{"compound": "tetragonal Cs2CrF6", "space_group": "I4/mmm", "method": "r²SCAN+rVV10", "formation enthalpy [eV atom⁻¹]": -3.08}
{"compound": "monoclinic antimony pentoxide", "space_group": "C2/c", "method": "Boltzmann equation in r²SCAN", "average κL at 300 K (BTE, r2SCAN) [W/mK]": 16.80}
{"compound": "hexagonal MoTeSe2", "space_group": "P-6m2", "method": "r²SCAN+rVV10", "formation enthalpy [eV atom⁻¹]": -0.42}
{"compound": "trigonal ordered Mg0.125Cd0.875O", "space_group": "P3m1", "method": "r2SCAN meta-GGA", "calculated smallest direct band-gap energy Eg,dir [eV]": 0.51}
{"compound": "cubic Ba2PbBiO6", "space_group": "Fm-3m", "method": "r2SCAN meta-GGA", "magnetic moment [μB per atom]": 0.00}
{"compound": "orthorhombic BaNb2O5", "space_group": "Cmmm", "method": "r2SCAN meta-GGA", "crystal density [g/cc]": 6.51, "decomposition energy (negative if stable) [meV/atom]": 29, "energy of cohesion [eV atom⁻¹]": 6.63, "total DOS at the Fermi energy [per eV per atom]": 0.22}
{"compound": "tetragonal Li2PtH2", "space_group": "I4/mmm", "method": "phonons alone in r²SCAN, at 300 K", "electronic mean free path ℓ at T = 300 K calculated with r²SCAN [nm]": 35.3}
{"compound": "triclinic Mn2F5", "space_group": "P-1", "method": "r²SCAN+U", "maximum local magnetic moment [μ_B]": 4.11, "saturation magnetization [T]": 0.00, "energy advantage of parallel spin alignment over the best alternative arrangement [meV per magnetic atom]": -6}
{"compound": "rhombohedral silver tantalate", "space_group": "R-3c", "method": "r²SCAN+rVV10", "electron effective mass [m0]": 0.49}
{"compound": "Sc2PtCd", "space_group": "Fm-3m", "method": "r2SCAN meta-GGA", "spin polarization of the current (negative for minority spin) [%]": 0.0, "ωp,min over all directions [eV]": 4.54, "maximum plasma frequency over all directions [eV]": 4.54, "bulk resistivity times mean free path, ρ0λ [10⁻¹⁶ Ω m²]": 13.1, "ρλ along the best axis [10⁻¹⁶ Ω m²]": 13.1, "resistivity–mean free path product along the least favorable axis [10⁻¹⁶ Ω m²]": 13.1}
{"compound": "tetragonal V2Pd2Ga", "space_group": "I4/mmm", "method": "DFT (PBE)", "formation enthalpy [eV atom⁻¹]": -0.29}
{"compound": "hexagonal KSrAs", "space_group": "P-6m2", "method": "HSE06 hybrid DFT", "formation enthalpy [eV atom⁻¹]": -0.60}
{"compound": "trigonal LiBiS2", "space_group": "P-3m1", "method": "G0W0 with spin-orbit coupling", "calculated band-gap energy [eV]": 1.40}
{"compound": "tetragonal SrTa2Cl12", "space_group": "I-42d", "method": "r²SCAN+rVV10", "calculated hydrostatic band-gap deformation potential (∂Eg/∂ ln V) [eV]": 0.66, "dE_g/dP [meV per GPa]": -50.9, "calculated volume deformation potential of the minimum direct band gap [eV]": 0.35}
{"compound": "tetragonal Hf2Pb", "space_group": "I4/mmm", "method": "DFT (PBEsol)", "spin polarization of the current (negative for minority spin) [%]": 0.0, "difference between the maximum and minimum plasma frequencies [eV]": 1.80}
{"compound": "trigonal Ga2Al4O9", "space_group": "P-3c1", "method": "r2SCAN meta-GGA", "formation enthalpy [eV atom⁻¹]": -2.89}